Calculated properties

formula & symmetry & case & functional & remark & result \\
\hline
orthorhombic silver sulfide & Cmcm, No. 63 & Br at the S position, -2.4% (001) epitaxial strain, dopant fraction 1/8 & PBEsol & - & mean distance from the doped site to its 5 nearest neighbours 2.793 Å; change in volume per atom 0.727 % \\
tetragonal ordered W$_{0.5}$Mo$_{0.5}$O$_3$ & P4mm, No. 99 & vanadium at the W position, 1-in-4 replacement & r2SCAN & doubtful: the cell's symmetry or starting geometry may have kept it from a lower structure & mean distance from the doped site to its 5 nearest neighbours 1.821 Å \\